First-principles data

When the reaction Si-C + HBr → Si-Br + H-C of one molecule with one Si-C bond in amorphous SiOCN with 11% H (modelled as Si40O40N18C10H14) (at one 1.98 Å bond picked for a low transition state and for a low product, with the attacked Si bonded to 2 O, 1 N and 1 C, and the leaving C to 2 H and 2 Si at angles of 97°, 109° and 140° to the bond, with the molecule beside it, before it reacts) is calculated with r2SCAN+rVV10 (remark: the glass is a bond-switching model), the Bader atomic charge Q of the attacked silicon centre is 3.04 e, the net Bader charge on the departing C is -1.35 e, the Bader charge q of the Br from the incoming molecule is -0.18 e and the AIM charge on the hydrogen atom being transferred is 0.19 e.

When the reaction Si-C + CH3OH → Si-OCH3 + H-C of one molecule with one Si-C bond in hydrogenated a-SiC containing 42 atom % H (Si$_{40}$C$_{44}$H$_{60}$ supercell) (at one 1.89 Å bond picked as typical, with the attacked Si bonded to 4 C, and the leaving C to 2 H and 2 Si at angles of 105°, 107° and 115° to the bond, in the product) is calculated with r2SCAN+rVV10 (remark: the glass is a bond-switching model; other bonds change too), the Bader atomic charge Q of the attacked silicon centre is 2.81 e, the net Bader charge on the departing C is -0.53 e, the Bader charge q of the O from the incoming molecule is -1.44 e and the AIM charge on the hydrogen atom being transferred is -0.04 e.

We ran r2SCAN+rVV10 on the reaction Si-CH3 + HBr → Si-Br + CH4 of one molecule with one Si-CH3 bond in porous organosilicate glass (SiCOH) with two methyl groups to three Si (modelled as Si27C18O45H54) (at one 1.84 Å bond picked for a low product, with the attacked Si bonded to 3 O and 1 C, and the leaving C to 3 H and 1 Si at angles of 110°, 111° and 111° to the bond, with the molecule beside it, before it reacts) (remark: the glass is a bond-switching model) and found that its Bader atomic charge Q of the attacked silicon centre is 3.16 e, its net Bader charge on the departing C is -0.76 e, its Bader charge q of the Br from the incoming molecule is -0.12 e and its AIM charge on the hydrogen atom being transferred is 0.12 e.

We ran r2SCAN+rVV10 on the reaction Si-N + HCl → Si-Cl + H-N of one molecule with one Si-N bond in non-crystalline SiCN hydrogenated to 21 at.% H (cell formula Si$_{46}$N$_{32}$C$_{26}$H$_{28}$) (at one 1.73 Å bond picked as typical, with the attacked Si bonded to 1 H, 2 N and 1 C, and the leaving N to 3 Si at angles of 123° and 126° to the bond, before the molecule comes) (remark: the glass is a bond-switching model) and found that its Bader atomic charge Q of the attacked silicon centre is 2.92 e and its net Bader charge on the departing N is -2.35 e.

When the reaction Si-O + NH3 → Si-NH2 + H-O of one molecule with one Si-O bond in borosilicate glass (Si$_{30}$B$_8$O$_{72}$ model, Si:B = 15:4) (at one 1.61 Å bond picked as typical, with the attacked Si bonded to 4 O, and the leaving O to 2 Si at an angle of 153° to the bond, with the molecule beside it, before it reacts) is calculated with r2SCAN+rVV10 (remark: the glass is a bond-switching model; other bonds change too), the Bader atomic charge Q of the attacked silicon centre is 3.27 e, the net Bader charge on the departing O is -1.63 e, the Bader charge q of the N from the incoming molecule is -1.32 e and the AIM charge on the hydrogen atom being transferred is 0.46 e.

When the reaction Si-O + HCl → Si-Cl + H-O of one molecule with one Si-O bond in La$_2$Si$_2$O$_7$ glass (at one 1.6 Å bond picked for a low transition state, with the attacked Si bonded to 4 O, and the leaving O to 1 Si and 2 La at angles of 95° and 116° to the bond, before the molecule comes) is calculated with r2SCAN+rVV10 (remark: a learned potential made the glass), the Bader atomic charge Q of the attacked silicon centre is 3.18 e and the net Bader charge on the departing O is -1.52 e.

When the reaction Si-O + HF → Si-F + H-O of one molecule with one Si-O bond in amorphous CaMgSi2O6 (at one 1.6 Å bond picked for a low transition state, with the attacked Si bonded to 4 O, and the leaving O to 1 Si and 2 Ca at angles of 94° and 134° to the bond, with the molecule beside it, before it reacts) is calculated with r2SCAN+rVV10 (remark: a learned potential made the glass; other bonds change too), the Bader atomic charge Q of the attacked silicon centre is 3.22 e, the net Bader charge on the departing O is -1.58 e, the Bader charge q of the F from the incoming molecule is -0.80 e and the AIM charge on the hydrogen atom being transferred is 0.69 e.

When the reaction Si-O + H2 → Si-H + H-O of one molecule with one Si-O bond in amorphous Hf2Si2O5N2 (at one 1.64 Å bond picked for a low transition state, with the attacked Si bonded to 3 O and 1 N, and the leaving O to 1 Si and 2 Hf at angles of 90° and 138° to the bond, before the molecule comes) is calculated with r2SCAN+rVV10 (remark: a learned potential made the glass), the Bader atomic charge Q of the attacked silicon centre is 3.18 e and the net Bader charge on the departing O is -1.52 e.

We ran r2SCAN+rVV10 on the reaction Si-O + HF → Si-F + H-O of one molecule with one Si-O bond in amorphous Y2Si2O7 (at one 1.57 Å bond picked for a low transition state, with the attacked Si bonded to 4 O, and the leaving O to 1 Si and 2 Y at angles of 125° and 140° to the bond, before the molecule comes) (remark: a learned potential made the glass) and found that its Bader atomic charge Q of the attacked silicon centre is 3.24 e and its net Bader charge on the departing O is -1.56 e.

We ran r2SCAN+rVV10 on the reaction Si-O + HBr → Si-Br + H-O of one molecule with one Si-O bond in amorphous HfSiO4 (at one 1.61 Å bond picked for a low transition state, with the attacked Si bonded to 4 O, and the leaving O to 1 Si and 1 Hf at an angle of 109° to the bond, before the molecule comes) (remark: a learned potential made the glass) and found that its Bader atomic charge Q of the attacked silicon centre is 3.23 e and its net Bader charge on the departing O is -1.46 e.

When the reaction Si-Si + HCl → Si-Cl + H-Si of one molecule with one Si-Si bond in silicon (amorphous, hydrogenated, 10 at.% H, cell formula H$_{12}$Si$_{108}$) (at one 2.29 Å bond picked for a low transition state, with the attacked Si bonded to 4 Si, and the leaving Si to 4 Si at angles of 62°, 111° and 138° to the bond, before the molecule comes) is calculated with r2SCAN+rVV10 (remark: a learned potential made the glass), the Bader atomic charge Q of the attacked silicon centre is -0.11 e and the net Bader charge on the departing Si is -0.19 e.

When the reaction Si-O + H2 → Si-H + H-O of one molecule with one Si-O bond in normal-density SiO$_2$ continuous random network generated by bond switching (at one 1.62 Å bond picked for a low transition state, with the attacked Si bonded to 4 O, and the leaving O to 2 Si at an angle of 122° to the bond, in the product) is calculated with r2SCAN+rVV10 (remark: the glass is a bond-switching model; the attacked bond doesn't fully break), the Bader atomic charge Q of the attacked silicon centre is 3.15 e, the net Bader charge on the departing O is -1.53 e, the Bader effective charge of the attacking H atom from the molecule is -0.67 e and the AIM charge on the hydrogen atom being transferred is 0.70 e.